Simulation summary

Pd5PbP [P4/mmm] was studied in PET-MAD-S 1.6 (machine-learned potential), where its volume equals 16.1 Å³ per atom.

Measurements on LaCu5 (Haucke compound, P6/mmm) find a Debye temperature of 258.9 K (polycrystal, calorimetric, low-temperature calorimetry). LaCu5 [F-43m] was studied in PBEsol, where its ν$_H$ equals 0.371, its polycrystalline longitudinal sound velocity equals 4.285 km/s, its speed of sound (shear waves, polycrystal) equals 1.941 km/s and its Debye temperature Θ$_D$ from the average sound velocity equals 265.4 K.

Ti$_3$MoCo$_2$Si$_2$Ge [Amm2, No. 38] was studied in HSE12, where its density of states within about 0.4 eV of the Fermi energy equals 0.322 states/eV per atom.

Sc$_4$PSeS$_2$ [P2/m, No. 10] ((100) biaxial strain, ε = +1%) was studied in PBEsol, where its density of states within about 0.2 eV of the Fermi energy equals 0.429 states/eV per atom, its strain energy equals 1.637 meV atom⁻¹ and its ⟨σ$_∥$⟩ (tension positive) equals 1.554 GPa.

Within PBEsol, MnGa$_2$BiO$_8$ [Cmmm, No. 65] (cell parameters taken from MnGa$_2$SbO$_8$) is found to have a net magnetic moment μ of 0.16 Bohr magnetons per atom.

C$_{10}$H$_{15}$N$_3$O$_8$ [P1, No. 1] (at p = 2 GPa) was studied in r²SCAN+D3(BJ) (remark: doubtful), where its effective mass of electrons equals 5.62 mₑ.

K$_4$HF$_3$ [Pm-3m, No. 221] was studied in PET-MAD-S 1.6 (machine-learned potential), where its E$_f$ equals -2.30 eV atom⁻¹.

Within optB86b-vdW, NpGa$_3$ [P4/mmm, No. 123] (+2.25% strain applied along the [110] axis) (remark: not the ground state) is found to have a calculated E$_{gap}$ of 0.00 eV.